| Crystal | Case | Theory | Remark | Vacancy-mechanism activation energy referenced to Ni self-diffusion, ΔEm − Eb with Eb positive for attraction [eV] |
|---|---|---|---|---|
| Zn substituted at the Ni position in non-crystalline Ni50Ta50 | mean over sites | PBEsol on r2SCAN geometries | the same calculation in r2SCAN missed its lab check; a learned potential made the glass; only 2 sites gave a value; sites were chosen for an easy hop of the host's atom | 0.01 |
| Nb on Ni's site in amorphous Ni55W45 | mean over sites | PBEsol on r2SCAN geometries | the same calculation in r2SCAN missed its lab check; a learned potential made the glass; only 1 site gave a value; sites were chosen for an easy hop of the host's atom | -0.90 |